| formula | symmetry | system | method | remark | result |
|---|---|---|---|---|---|
| 4H-SiC | - | sulfur–oxygen defect pair ($\mathrm{S_{C}}$–$\mathrm{O_{i}}$) | r2SCAN meta-GGA | S_C–O_i(+2) is lower with its parts further apart | metastable (+/2+) CTL above the VBM 1.71 eV |
| ordered W$_{0.5}$Mo$_{0.5}$SeS | P$\bar{6}$m2 | substitutional chromium on the tungsten site ($\mathrm{Cr_{W}}$) | r2SCAN+rVV10 with HSE06 band edges | - | E$_{ZPL}$ (hole capture, initial charge -1) 0.84 eV; lattice relaxation energy for hole capture by the -1 charge state 0.16 eV; mean phonon energy ħω for hole capture at q = -1 26 meV; lower-bound Huang-Rhys factor for capture of a hole by the defect with charge -1 6.1; ΔE$_b$ (classical, nonradiative hole capture, q = -1) 0.72 eV; E$_{em}$ (radiative h⁺ capture, initial charge -1) 0.68 eV |
| C22H8F8 | P-1 | F vacancy, site 2i at 0.49 0.99 0.35 | DD-RSH-CAM | - | acceptor ionization energy (-/0) 2.68 eV; (-/0) CTL below the CBM 2.20 eV |
| Sr$_2$BN$_2$F | Pnma | fluorine vacancy defect ($\mathrm{Vac_{F}}$), at the chemical potential limit most favorable to the defect | r2SCAN with HSE06 band edges | - | ΔH$_f$ (E$_F$ = E$_{VBM}$ + E$_g$/2) -0.01 eV |
| Ag$_2$GeO$_3$ (010) surface | P2$_1$2$_1$2$_1$ | O-terminated, with O and AgGe beneath, from the bulk band edges | HSE06 hybrid DFT | - | valence band maximum below the vacuum level 6.31 eV |
| NiTeO$_4$ | Imma | - | HSE06 hybrid DFT | - | computed band gap energy E$_g$ of the free-standing monolayer 2.67 eV |
| Pt$_3$Ge (101) surface | I4/mcm | Pt-terminated, with PtGe beneath | r2SCAN meta-GGA | - | isotropic surface stress f (tensile positive) 4.8 N/m |
| ZnMnSnF$_6$ (10$\bar{1}$0) surface | P$\bar{3}$1c | terminated by Zn (out of ZnMn), with a half layer of F, a half layer of F, Mn (out of ZnMn) and Sn$_2$F$_4$ beneath | r2SCAN+U | - | γ$_{surf}$ 0.30 J/m² |